Computed values

Crystal; Symmetry; System; Theory; Remark; Maximum PF/τ at room temperature with a Seebeck coefficient of at least 100 μV/K in magnitude [×10¹⁰ W/(m K² s)]; Maximum PF/τ at 600 K with a Seebeck coefficient of at least 100 μV/K in magnitude [×10¹⁰ W/(m K² s)]
Sr3SnTe4; #123; conduction electrons; r²SCAN with spin–orbit coupling; The undoped crystal's own electrons and holes change the coefficient by 10 μV/K or more up to 10¹⁸ per cm³ at 900 K, and the second set's often at heavier doping and lower temperature too. Those values hang on the gap, and on giving electrons and holes the same relaxation time. r2SCAN usually makes a gap too narrow. HSE06 gives these bands a gap of 1.06 eV; 8.1; 51